First-principles data

formula  space group  method  remark  enthalpy of formation [eV per atom]  observed
NbSiC2  Ima2  PET-OMat-S (machine-learned potential)  -  0.2  -
monoclinic TiPtP2Cl2  No. 10  r2SCAN meta-GGA  -  -0.5  -
pyrite-type TiO2  Pa-3  vdW-DF-C09  -  -3.3  TiO2 (phase not stated): formation enthalpy -944.7 kJ/mol (298 K)
Ge3Sn  P3m1  DFT (PBE)  -  0.1  -
trigonal NaAsSeTe  No. 156  DFT (PBE)  -  -0.3  -
monoclinic HfSiO4  No. 5  MACE-MPA-0 (machine-learned potential)  -  -3.1  HfSiO4 (hafnon (zircon structure), I41/amd): formation enthalpy -2050.6 kJ/mol, or -3.5422 eV/atom (298 K, drop solution calorimetry)
rhombohedral ordered Hf0.25Ti0.75N  No. 166  PW91  doubtful: it includes the strain energy of another functional's geometry  -2.0  -
orthorhombic EuZnSn  No. 71  DFT (PBEsol)  -  -0.6  -
Al3GaSb2As2  Pmm2  SevenNet-l3i5 (machine-learned potential)  -  -0.3  -
trigonal ordered Mo0.5W0.5Se2  No. 164  rSCAN  doubtful: it includes the strain energy of another functional's geometry  -0.7  -
rhombohedral MgHfP2  No. 166  PET-OMAD-S (machine-learned potential)  -  -1.0  -
orthorhombic ZrTi2PdSi4  No. 47  DFT-LDA  -  -0.6  -
tetragonal MgCuO2  No. 99  revTPSS  doubtful: it includes the strain energy of another functional's geometry  -1.3  -
rhombohedral KYF4  No. 166  DFT (PBE)  -  -3.7  -
rhombohedral MnBi2Se4  No. 166  MACE-MPA-0 (machine-learned potential)  doubtful: it includes the strain energy of another functional's geometry  -0.4  -
rhombohedral ordered In0.5Ga0.5P0.5Sb0.5  No. 160  DFT-LDA  -  -0.1  -
rhombohedral Li4CaCdSi2  No. 166  DFT (PBE)  -  -0.2  -
trigonal ordered Mg0.5Zn0.5Se  No. 156  r2SCAN meta-GGA  -  -1.1  -
hexagonal MgO  No. 186  SevenNet-0 (machine-learned potential)  -  -2.6  MgO (periclase): formation enthalpy -3.1181 eV/atom (single crystal, 298.15 K, macrocrystal)
SrPbO2  P4/mmm  DFT (PBE)  -  -1.9  -
NbWS2Se2  P3m1  PET-OMat-S (machine-learned potential)  doubtful: it includes the strain energy of another functional's geometry  -0.8  -
orthorhombic ordered Hf0.5Ti0.5WO5  No. 25  DFT-LDA  doubtful: it includes the strain energy of another functional's geometry  -2.9  -
Pd2Si  P-62m  PET-OMat-S (machine-learned potential)  -  -0.7  formation enthalpy -240 kJ/mol (298 K)
tetragonal Sr2TiRuO6  No. 123  r2SCAN meta-GGA  doubtful: it includes the strain energy of another functional's geometry  -2.8  -